First-principles data

When a selenium atom occupying a phosphorus lattice site (site 7 of 8) in P8Th3Y (Pm, No. 6) (1 in 16) is calculated with r2SCAN meta-GGA, the a-axis lattice constant is 7.130 angstrom, the lattice parameter b is 3.838 angstrom, the c is 9.475 angstrom, the mean distance between the dopant and its 7 nearest neighbours is 3.040 angstrom and the relative variation of the volume per atom is 1.137 %. We ran r2SCAN meta-GGA on the (010) face of ordered Hf0.5Ti0.5Si2 (Amm2, No. 38) (5.4 Å film) and found that its calculated energy band gap is 0.0 eV. When an iodine atom occupying a tellurium lattice site (site 3 of 4) in S4Te4V3W (P3m1, No. 156) (6.25% I) is calculated with rVV10, the electronic density of states near the Fermi level (within about 0.4 eV) is 0.530 states/eV per atom, the spin polarization P close to the Fermi level is -27.10 %, the total spin magnetic moment of the cell is 10.23 μB and the max. atomic spin moment ms is 0.810 μB. We ran DFT (PBEsol) on the (010) face of Mo2Ti (P2_1/m, No. 11) (11.0 Å film) and found that its calculated energy band gap is 0.0 eV. We ran r²SCAN+rVV10 on CGeSi2 (P-4m2, No. 115) and found that its V/N is 15 Å^3/atom. When Ag substituting for Ni in PtNiAl4 (I422) (25% Ag) is calculated with MS2, the electronic density of states near the Fermi level (within about 0.4 eV) is 0.409 states/eV per atom. We ran SevenNet-0 (machine-learned potential) on an iron atom occupying a tungsten lattice site (site 2 of 4) in ordered WSe0.25Te1.75 (P3m1, No. 156) (1 in 12) (remark: doubtful: it includes the strain energy of another functional's geometry) and found that its energy of substitution is 0.9 eV. When Al2InSb3 (P3m1, No. 156) is calculated with DFT (PBE), the calculated smallest direct gap is 0.500 eV. We ran PET-OMat-S (machine-learned potential) on ordered GeSn1.5Si0.5N4 (Cm, No. 8) and found that its V/N is 12 Å^3/atom. When a sheet of GeSb2Se2Te2 (R3m) (2 layers) is calculated with rev-vdW-DF2 (remark: doubtful), the ionization potential is 4.8 eV. When a (110) surface slab of N2ScY (about 10 Å thick ({100} on the underlying cubic axes)) is calculated with DFT (PBE) (remark: doubtful: the gap is so narrow that the bands may be crossed or inverted), the calculated smallest direct gap is 0.140 eV. We ran DFT (PBE) on a neutral oxygen vacancy defect (next to 2 Zr) in ordered PbZr0.5Ti0.5O3 (Pmm2, No. 25) (30-atom cell) and found that its calculated largest energy gap near the Fermi level is 1.288 eV and its calculated energy separation between the highest filled and lowest empty states is 0.865 eV.